Computed values

At the PET-MAD-S 1.6 (machine-learned potential) level, Mg2AuSn [P4/mmm] shows a Voigt–Reuss–Hill shear modulus of 16.97 GPa, a modulus of elasticity (Hill average) of 46.38 GPa, a second-order elastic constant C11 of 81.23 GPa, a second-order elastic constant C12 of 48.33 GPa, a second-order elastic constant C13 of 47.69 GPa and a second-order elastic constant C33 of 73.07 GPa.

According to PET-MAD-S 1.6 (machine-learned potential), InPdTi6 [Pm-3] has a Voigt–Reuss–Hill shear modulus of 56.56 GPa, a modulus of elasticity (Hill average) of 145.9 GPa, a second-order elastic constant C11 of 203.0 GPa, a second-order elastic constant C12 of 72.06 GPa, a second-order elastic constant C44 of 51.28 GPa and a Poisson's ratio from the Hill-averaged bulk and shear moduli of 0.290.

According to MACE-MPA-0 (machine-learned potential), Ti3W2Zn [Cmmm] has a Voigt–Reuss–Hill shear modulus of 62.52 GPa, a modulus of elasticity (Hill average) of 162.2 GPa, a Poisson's ratio from the Hill-averaged bulk and shear moduli of 0.297, an aggregate compressional wave velocity VP of 4.612 km/s, a transverse sound velocity vt of the polycrystalline aggregate of 2.479 km/s and a Debye temperature derived from elastic moduli of 329.2 K.

At the PET-OMat-S (machine-learned potential) level, InAgSiTe4 [I-4] shows a Voigt–Reuss–Hill shear modulus of 14.17 GPa, a modulus of elasticity (Hill average) of 35.69 GPa, a second-order elastic constant C11 of 34.77 GPa, a second-order elastic constant C12 of 18.57 GPa, a second-order elastic constant C13 of 18.80 GPa and a second-order elastic constant C33 of 41.38 GPa.

According to PET-OMat-S (machine-learned potential), SnCaSr2Te4 [P2/m] has a Voigt–Reuss–Hill shear modulus of 21.36 GPa, a modulus of elasticity (Hill average) of 53.04 GPa, a Poisson's ratio from the Hill-averaged bulk and shear moduli of 0.241, an aggregate compressional wave velocity VP of 3.570 km/s, a transverse sound velocity vt of the polycrystalline aggregate of 2.084 km/s and a Debye temperature derived from elastic moduli of 209.1 K.

According to PET-MAD-S 1.6 (machine-learned potential), BaCu2GaGe [I-4m2] has a Voigt–Reuss–Hill shear modulus of 26.60 GPa, a modulus of elasticity (Hill average) of 67.37 GPa, a second-order elastic constant C11 of 110.5 GPa, a second-order elastic constant C12 of 15.76 GPa, a second-order elastic constant C13 of 33.20 GPa and a second-order elastic constant C33 of 58.38 GPa.

According to PET-OMat-S (machine-learned potential), Rb4SnPbAs4 [I222] has a Voigt–Reuss–Hill shear modulus of 5.97 GPa, a modulus of elasticity (Hill average) of 15.90 GPa, a maximum zone-centre vibrational frequency of the computational cell of 201.5 cm⁻¹, a mixing enthalpy with respect to Ibam Rb2SnAs2 and Ibam Rb2PbAs2 of -1.681 meV/atom, a Poisson's ratio from the Hill-averaged bulk and shear moduli of 0.332 and an aggregate compressional wave velocity VP of 2.405 km/s.

According to PET-OMat-S (machine-learned potential), AlAuHf [F-43m] has a Voigt–Reuss–Hill shear modulus of 49.63 GPa, a modulus of elasticity (Hill average) of 131.8 GPa, a second-order elastic constant C11 of 183.0 GPa, a second-order elastic constant C12 of 100.5 GPa, a second-order elastic constant C44 of 56.14 GPa and a Poisson's ratio from the Hill-averaged bulk and shear moduli of 0.328.

According to SevenNet-0+D3(BJ) (machine-learned potential), ordered AlP0.25As0.5Sb0.25 [I-4] has a Voigt–Reuss–Hill shear modulus of 29.30 GPa, a modulus of elasticity (Hill average) of 77.89 GPa, a second-order elastic constant C11 of 101.6 GPa, a second-order elastic constant C12 of 61.65 GPa, a second-order elastic constant C13 of 62.87 GPa and a second-order elastic constant C33 of 106.0 GPa.

At the PET-MAD-S 1.6 (machine-learned potential) level, Al3P2As [I-4m2] shows a Voigt–Reuss–Hill shear modulus of 45.01 GPa, a modulus of elasticity (Hill average) of 112.5 GPa, a second-order elastic constant C11 of 143.5 GPa, a second-order elastic constant C12 of 25.96 GPa, a second-order elastic constant C13 of 54.85 GPa and a second-order elastic constant C33 of 115.0 GPa.

According to SevenNet-0+D3(BJ) (machine-learned potential), Sr4Sb2O [I4mm] (remark: doubtful) has a Voigt–Reuss–Hill shear modulus of 19.78 GPa, a modulus of elasticity (Hill average) of 51.82 GPa, a second-order elastic constant C11 of 86.20 GPa, a second-order elastic constant C12 of 28.80 GPa, a second-order elastic constant C13 of 27.14 GPa and a second-order elastic constant C33 of 71.76 GPa.

According to PET-OMat-S (machine-learned potential), CuRu [P4mm] has a Voigt–Reuss–Hill shear modulus of 85.22 GPa, a modulus of elasticity (Hill average) of 222.5 GPa, a second-order elastic constant C11 of 315.4 GPa, a second-order elastic constant C12 of 125.4 GPa, a second-order elastic constant C13 of 160.0 GPa and a second-order elastic constant C33 of 213.8 GPa.

According to PET-OMat-S (machine-learned potential), Sc2ZrZnCu2Al3 [Amm2] has a Voigt–Reuss–Hill shear modulus of 48.62 GPa, a modulus of elasticity (Hill average) of 124.6 GPa, a Poisson's ratio from the Hill-averaged bulk and shear moduli of 0.281, an aggregate compressional wave velocity VP of 5.716 km/s, a transverse sound velocity vt of the polycrystalline aggregate of 3.152 km/s and a Debye temperature derived from elastic moduli of 405.6 K.

According to MACE-MPA-0 (machine-learned potential), La2Rh3Ni [R-3m] has a Voigt–Reuss–Hill shear modulus of 32.87 GPa, a modulus of elasticity (Hill average) of 90.49 GPa, a second-order elastic constant C11 of 173.1 GPa, a second-order elastic constant C12 of 99.24 GPa, a second-order elastic constant C13 of 92.39 GPa and a second-order elastic constant C33 of 185.1 GPa.

According to PET-OMAD-S (machine-learned potential), L12 Pd3Sn [Pm-3m] has a Voigt–Reuss–Hill shear modulus of 63.54 GPa, a modulus of elasticity (Hill average) of 169.4 GPa, a second-order elastic constant C11 of 235.3 GPa, a second-order elastic constant C12 of 136.1 GPa, a second-order elastic constant C44 of 75.03 GPa and a maximum zone-centre vibrational frequency of the computational cell of 204.6 cm⁻¹.

According to PET-OMat-S (machine-learned potential), ordered Ga0.75Al0.25P0.25Sb0.75 [Cm] has a Voigt–Reuss–Hill shear modulus of 30.99 GPa, a modulus of elasticity (Hill average) of 77.29 GPa, a Poisson's ratio from the Hill-averaged bulk and shear moduli of 0.247, a HV (empirical estimate) of 4.680 GPa, an aggregate compressional wave velocity VP of 4.399 km/s and a transverse sound velocity vt of the polycrystalline aggregate of 2.550 km/s.

At the PET-MAD-S 1.6 (machine-learned potential) level, ZnPdRhMg [F-43m] shows a Voigt–Reuss–Hill shear modulus of 65.87 GPa, a modulus of elasticity (Hill average) of 169.8 GPa, a second-order elastic constant C11 of 195.4 GPa, a second-order elastic constant C12 of 103.7 GPa, a second-order elastic constant C44 of 83.96 GPa and a Poisson's ratio from the Hill-averaged bulk and shear moduli of 0.289.

According to MACE-MPA-0 (machine-learned potential), ordered Hf0.5Ti1.5P [I4mm] has a Voigt–Reuss–Hill shear modulus of 83.50 GPa, a modulus of elasticity (Hill average) of 211.0 GPa, a second-order elastic constant C11 of 206.9 GPa, a second-order elastic constant C12 of 116.6 GPa, a second-order elastic constant C13 of 100.5 GPa and a second-order elastic constant C33 of 302.0 GPa.

At the SevenNet-l3i5 (machine-learned potential) level, In2CoZr6 [P-62m] shows a Voigt–Reuss–Hill shear modulus of 23.40 GPa, a modulus of elasticity (Hill average) of 65.00 GPa, a second-order elastic constant C11 of 125.7 GPa, a second-order elastic constant C12 of 87.72 GPa, a second-order elastic constant C13 of 79.24 GPa and a second-order elastic constant C33 of 134.3 GPa.

According to MACE-MPA-0+D3(BJ) (machine-learned potential), ordered Cd0.25Hg0.25Zn0.5Se [I-4] has a Voigt–Reuss–Hill shear modulus of 16.74 GPa, a modulus of elasticity (Hill average) of 45.49 GPa, a maximum zone-centre vibrational frequency of the computational cell of 213.4 cm⁻¹, a mixing enthalpy with respect to I-42d CdZnSe2 and I-42d HgZnSe2 of 0.181 meV/atom, a Poisson's ratio from the Hill-averaged bulk and shear moduli of 0.359 and an aggregate compressional wave velocity VP of 3.526 km/s.

At the PBEsol level, CuScSe2 [P-3m1] shows a Voigt–Reuss–Hill shear modulus of 35.48 GPa, a modulus of elasticity (Hill average) of 93.79 GPa, a second-order elastic constant C11 of 138.0 GPa, a second-order elastic constant C12 of 57.55 GPa, a second-order elastic constant C13 of 59.57 GPa and a second-order elastic constant C33 of 163.0 GPa.

At the MACE-MPA-0 (machine-learned potential) level, Pr2LiO3H [Immm] shows a Voigt–Reuss–Hill shear modulus of 82.19 GPa, a modulus of elasticity (Hill average) of 204.3 GPa, a Poisson's ratio from the Hill-averaged bulk and shear moduli of 0.243, an aggregate compressional wave velocity VP of 6.042 km/s, a transverse sound velocity vt of the polycrystalline aggregate of 3.520 km/s and a Debye temperature derived from elastic moduli of 506.6 K.

According to PBEsol, ordered Hg0.2Zn0.8S0.8Te0.2 [R3m] has a Voigt–Reuss–Hill shear modulus of 25.69 GPa, a modulus of elasticity (Hill average) of 68.17 GPa, a second-order elastic constant C11 of 99.00 GPa, a second-order elastic constant C12 of 49.93 GPa, a second-order elastic constant C13 of 42.01 GPa and a second-order elastic constant C33 of 125.0 GPa.

At the r2SCAN level, ordered NaZnGe0.5Sn0.5 [P-6m2] shows a Voigt–Reuss–Hill shear modulus of 18.67 GPa, a modulus of elasticity (Hill average) of 46.35 GPa, a second-order elastic constant C11 of 106.5 GPa, a second-order elastic constant C12 of 25.93 GPa, a second-order elastic constant C13 of 25.20 GPa and a second-order elastic constant C33 of 18.37 GPa.